First-principles data

Task: estimate the DFT (r2SCAN) result for TcSi<sub>23</sub>O<sub>47</sub>F (P1).
Answer: volume 13 Å³/atom

Q: What does DFT (r2SCAN) give for ditantalum silicide (I4/mcm)?
A: The volume is 16 Å³/atom.

Q: What does DFT (r2SCAN) give for KZr<sub>10</sub>O<sub>2</sub>N<sub>9</sub> (P-3m1) (spin polarization neglected)?
A: The volume is 12 Å³/atom.

Q: What does HSE06+D3 give for SrAgCuTe2 (Pnma)?
A: The volume is 25 Å³/atom.

Q: What does DFT (r2SCAN) give for Sc<sub>2</sub>MoO<sub>6</sub> (P2/c)?
A: The volume is 11 Å³/atom.

Task: estimate the DFT (r2SCAN) result for BaCu<sub>5</sub>Si<sub>3</sub> (Cmcm).
Answer: volume 16 Å³/atom

Task: estimate the hybrid DFT (HSE06) result for NaV<sub>2</sub>O<sub>4</sub>F (Pmmn).
Answer: volume 13 Å³/atom

Q: What does r²SCAN+rVV10 give for Ag<sub>12</sub>Ti<sub>5</sub>SnS<sub>18</sub> (P2<sub>1</sub>)?
A: The volume is 19 Å³/atom.